Calculated properties

Calculations on Cs2MgGeS4 (Fddd) with hybrid DFT (HSE06) yield a calculated minimum direct energy gap of 3.91 eV and a calculated electronic band gap E_g with SOC included of 3.91 eV.
With hybrid DFT (HSE06), we obtain for orthorhombic Rb2SnBr3Cl (#71) a calculated minimum direct energy gap of 1.58 eV, a calculated electronic band gap E_g with SOC included of 1.45 eV and a calculated direct band gap with SOC of 1.45 eV.
Calculations on orthorhombic MgCr2O(PO4)2 (#62) with r2SCAN+U yield a calculated minimum direct energy gap of 2.34 eV.
Calculations on monoclinic erbium copper tungsten oxide ErCuW2O8 (#13) with hybrid DFT (HSE06) (remark: 4f levels left out) yield a calculated minimum direct energy gap of 2.27 eV, a calculated electronic band gap E_g with SOC included of 2.03 eV and a calculated direct band gap with SOC of 2.21 eV.
With GW (G0W0 from r2SCAN), we obtain for orthorhombic GeF2 (#62) a calculated minimum direct energy gap of 7.21 eV, a quasiparticle weight at the valence band maximum of 0.81, a Z(CBM) of 0.83, a calculated electronic band gap E_g with SOC included of 6.94 eV and a calculated direct band gap with SOC of 7.21 eV.
Calculations on monoclinic Cu3Sb(PO4)4 (#6) with hybrid DFT (HSE06) yield a calculated minimum direct energy gap of 1.39 eV and a calculated electronic band gap E_g with SOC included of 1.36 eV.
Calculations on orthorhombic SrYAgTe2Se (#63) with hybrid DFT (HSE06) yield a calculated minimum direct energy gap of 1.94 eV, a calculated electronic band gap E_g with SOC included of 1.37 eV and a calculated direct band gap with SOC of 1.79 eV.
Calculations on rhombohedral sodium thallium rhodium chloride Na2TlRhCl6 (#146) with r2SCAN+rVV10 yield a calculated minimum direct energy gap of 2.05 eV and a calculated electronic band gap E_g with SOC included of 1.79 eV.